Calculated properties

[DFT-PBE] Li2TaNbO6 (space group R3), (0001) plane strained biaxially by +1.5%: strain normal to the (0001) plane = -0.813 %
[DFT-PBEsol] hexagonal CdTe: density = 5.831 g/cm³, mean distance to the nearest neighbour = 2.809 Å, lattice constant a = 4.583 Å, lattice constant c = 7.516 Å, mean distance from the Cd site to its 4 nearest neighbours = 2.810 Å [measured: density 5.9 g/cm³ (wurtzite, 300 K), a = 4.57, c = 7.47 Å (wurtzite, 298 K)]